{"formula": "ScAsSe", "sg": "Pnma", "xc": "r²SCAN", "bulk over shear modulus": 1.65, "longitudinal sound speed [km/s]": 5.24, "transverse sound speed [km/s]": 3.03, "mean sound speed [km/s]": 3.37, "Debye temperature [K]": 371, "minimum lattice thermal conductivity [W/(m K)]": 0.86}